Simulation summary

Calculations on an isolated W adatom on strained Cu(111) (in-plane ε_xx = ε_yy = −3%) with transition-state theory on RPBE with r²SCAN+rVV10's prefactor (remark: not checked against measurements; only a scale, as the barrier is under 3 kT) yield a k_hop per path along the easiest direction (T = 25 °C) of 3.9e+11 s⁻¹, a k_hop per path along the easiest direction (T = 100 °C) of 4.8e+11 s⁻¹, a k_hop per path along the easiest direction (T = 250 °C) of 6.1e+11 s⁻¹ and a k_hop per path along the easiest direction (T = 400 °C) of 7.1e+11 s⁻¹.